r2SCAN predicts that Pd replacing Al in beta1-Cu₃Al (1 in 8) has an average DOS within approximately ±0.4 eV of the Fermi level of 0.261 states/eV per atom.
HSE06 predicts that tetragonal Ir₅ZnAl₄ (110) (P4/mmm, tetragonal) (8.4 Å film) has an average DOS within approximately ±0.2 eV of the Fermi level of 0.421 states/eV per atom.
MACE-MPA-0 (machine-learned potential) gives monoclinic Y₂Co₂IrRh (C2/m, monoclinic) (remark: not the ground state) a Voigt–Reuss–Hill shear modulus of 44.33 GPa, an E_VRH of 119.3 GPa, a highest Γ-point phonon frequency of the simulation cell of 237.6 cm-1, an E_mix (ref. Y₂Ir₃Rh and Y₂Co₃Rh, both R3̄m) of -27.16 meV atom⁻¹, a ν_VRH of 0.345 and a longitudinal sound velocity vl (polycrystalline) of 4.407 km s⁻¹.
N12 predicts that a neutral Ga vacancy (4-fold site) in tetragonal SrPtNiGa₂ (P4/nmm, tetragonal) (30-atom cell, from the pure elements) (remark: doubtful: it includes the strain energy of another functional's geometry) has a formation enthalpy of 1.88 eV.
HSE06 predicts that monoclinic Sc₅GeSe₅ (100) (C2/m, monoclinic) (5.7 Å film) (remark: doubtful: it includes the strain energy of another functional's geometry) has a surface energy of 1.37 J m⁻².
BEEF-vdW gives rhombohedral Zr₂PS₂ (R3̄m, rhombohedral) a ΔEf of -1.50 eV/atom.
HSE06 gives N replacing C (next to 4 Si) in trigonal ordered Ge₀.₅Si₂.₅C (P3m1, trigonal) (1 in 8) (remark: doubtful: it includes the strain energy of another functional's geometry) an energy of substitution of 0.17 eV.
vdW-DF2 predicts that orthorhombic titanium monosilicide (010) (Cmcm, orthorhombic) (4.7 Å film) has an average DOS within approximately ±0.2 eV of the Fermi level of 0.640 states/eV per atom.
GAM predicts that orthorhombic Ru₂Ni₃Al₅ (100) (Cmmm, orthorhombic) (8.1 Å film) has a theoretical band-gap energy of 0.00 eV.
HISS gives tetragonal Y₅Ag (101) (P4/mmm, tetragonal) (13.6 Å film) (remark: doubtful: it includes the strain energy of another functional's geometry) a surface energy of 1.13 J m⁻².
LDA gives orthorhombic Ag₂In (010) (Pnma, orthorhombic) (6.3 Å film) (remark: doubtful: it includes the strain energy of another functional's geometry) a surface energy of 1.03 J m⁻².
HLE16 gives a neutral Th vacancy in half-Heusler ThRhSb (24-atom cell) a theoretical widest band gap in the vicinity of the Fermi level of 0.485 eV and a theoretical HOMO-LUMO gap of 0.000 eV.
HSE03 predicts that a neutral Ba vacancy in tetragonal Ba₂CuO₂F₂ (I4/mmm, tetragonal) (35-atom cell) has an average DOS within approximately ±0.4 eV of the Fermi level of 0.118 states/eV per atom.
MACE-MPA-0 (machine-learned potential) predicts that orthorhombic SrMgPtGa₂ (Imm2, orthorhombic) has a min. optical phonon freq. at Γ (imag. as negative) of 71.94 cm-1.
HSE06 predicts that trigonal MgBeZnTe₃ (112̄0) (P3m1, trigonal) (10.6 Å film) has an E_vac − E_VBM of 5.89 eV.
EAM (force field) gives monoclinic Pd₃Ag₈ (100) (C2/m, monoclinic) (8.6 Å film) a surface energy of 1.17 J m⁻².